Simulation summary

Formula & Symmetry & Case & Functional & Remark & Result \\
\hline
L12 TiNi3 & - & - & LDA & - & incompressibility 236 GPa \\
Al2TaC3 & P-3m1, #164 & biaxial ε∥ = -2%, (10-10) plane & r2SCAN & - & mean atomic volume 10.0 Å^3/atom \\
antifluorite Mg2C & - & biaxial ε∥ = +0.75%, (110) plane & B3LYP & - & calculated smallest valence-to-conduction band gap at the same k-point 2.763 eV \\
half-Heusler LiCaP & - & - & r2SCAN+D3(BJ) & - & calculated smallest valence-to-conduction band gap at the same k-point 2.494 eV \\
LiYRhSb & F-43m, #216 & - & optB88-vdW & - & G_Hill 45.99 GPa; Young's modulus (Voigt–Reuss–Hill average) 119.1 GPa; elastic stiffness constant C11 137.1 GPa; elastic stiffness constant C12 76.88 GPa; elastic stiffness constant C44 61.06 GPa \\
MgSc3Co2 & P4/mmm & - & PET-OMat-S (machine-learned potential) & - & mean atomic volume 18.2 Å^3/atom \\
Cu3Au-type Pt3Mg & - & - & AM05 & doubtful & D(E) averaged from about 0.2 eV below to about 0.2 eV above EF 0.911 states/eV per atom; average Fermi velocity 4.121 10⁵ m/s \\
LaRh2B2P & I4/mmm, #139 & - & PBEsol & without LO-TO splitting & top zone-centre optical mode 572 1/cm \\
MgGa4O7 & C2/c & at 3 GPa & GFN1-xTB (tight binding) & - & mean atomic volume 12.6 Å^3/atom \\
NaTaO2 & P63/mmc, #194 & - & MACE-MPA-0 (machine-learned potential) & - & mean atomic volume 11.0 Å^3/atom \\
SnCGe2 & P-4m2 & on the lattice of SnSiGe2 & PBEsol & - & mean nearest-neighbour (NN) spacing 2.427 Å; mean bond length between the C site and its 4 nearest neighbours 2.315 Å \\
BeCu2Cl4 & I-42m & - & r2SCAN & - & mean atomic volume 20.1 Å^3/atom \\
MgCdZnS3 & R3m, #160 & uniaxially strained by +2% along [11-20] & r2SCAN & - & mean atomic volume 22.6 Å^3/atom \\
CaHfIr2Al & I-4m2, #119 & - & SOGGA11 & - & frequency of the lowest Γ-point optical mode (negative values denote imaginary frequencies) 102.1 1/cm \\
BaPd2Sb & R-3m, #166 & - & PBEsol & - & mean atomic volume 24.9 Å^3/atom \\
ZrGaAl2 & I4/mmm, #139 & - & PBEsol & without LO-TO splitting & top zone-centre optical mode 305 1/cm \\
ordered K0.5Na0.5CuBr2 & I222, #23 & - & PET-OMat-S (machine-learned potential) & - & heat of formation -1.06 eV per atom \\
Hf2ZrS2Se4 & C2/m, #12 & biaxial ε∥ = -2%, (001) plane & rev-vdW-DF2 & - & mean atomic volume 23.7 Å^3/atom \\
Au3CuCl4 & I-42m, #121 & - & PBEsol & - & mean atomic volume 23.3 Å^3/atom \\
Fr2CsCuF6 & Fm-3m, #225 & at the lattice parameters of Fr2CsAgF6 & r2SCAN & - & frequency of the lowest Γ-point optical mode (negative values denote imaginary frequencies) 26.24 1/cm \\
Pb4SnTe5 & R-3m, #166 & - & r2SCAN+rVV10 & - & heat of formation -0.45 eV per atom \\
ordered BeZnS1.75Se0.25 & P3m1, #156 & - & r2SCAN & - & me* 0.41 m₀ \\
chalcopyrite BeSiP2 & - & - & HSE06 & - & calculated smallest valence-to-conduction band gap at the same k-point 1.888 eV \\
Sc3In3GaN7 & R3m, #160 & (0001) biaxial strain, ε∥ = +1%, ε⊥ = 0 & r2SCAN & - & static dielectric constant ε0 69.2 \\